Computed values

[r2SCAN] BaSrZn10 (space group Pmmm): worst-axis resistivity scaling figure of merit ρ0 × λ = 20.2 ×10⁻¹⁶ Ω m²
[r2SCAN+rVV10] Fr3Ca2I2Br5 (space group I4/mmm): energy offset between the first and second valence bands = 0.00 eV
[r2SCAN+SOC] tetragonal AuFeV (space group I4mm): magnetocrystalline anisotropy coefficient = -5.87 MJ/m³, MCA energy = -0.80 meV per magnetic atom, net spin magnetization = 0.19 T
[r2SCAN+U] RbKCoO3 (space group P21/m): mh* (∥ b) = 4.2 m₀, effective hole mass along a direction tilted 4° from the normal to the a–b plane = 12 m₀, hole band mass in a direction inclined at 4° to [100] = 40 m₀
[r2SCAN+rVV10] rhombohedral AuGdS2 (space group R-3m): net magnetization = 0.00 μ_B/atom
[r2SCAN+U] monoclinic Co3FeP4O16 (space group Pm): elastic constant C46 = -1.2 GPa
[HSE06] orthorhombic vanadium(IV) fluoride (space group Pnnm): highest V on-site moment magnitude within atom-centered spheres = 0.73 μB
[r2SCAN] full-Heusler InNi2Sc: C_abs/V of a small sphere in water (400–700 nm) = 21 μm²/μm³, C_abs/V of a small sphere in water (700–1350 nm) = 6.7 μm²/μm³
[HSE06] orthorhombic MgTeO4 (space group Pbcn): theoretical bandgap = 3.89 eV
[r2SCAN] Y3Mg2Au3 (space group P63/mcm): formation enthalpy = -0.77 eV/atom
[r2SCAN] trigonal Hf4As3P (space group P-3m1): elastic constant C11 = 206 GPa, elastic constant C12 = 94.8 GPa, elastic constant C13 = 105 GPa, elastic constant C33 = 240 GPa, elastic constant C44 = 127 GPa, elastic constant C14 = -3.3 GPa
[r2SCAN] cubic OsZnBa2O6 (space group Fm-3m): O 2p PDOS per atom integrated over occupied states = 5.1, EF-referenced center of mass of the occupied O 2p partial DOS = -3.54 eV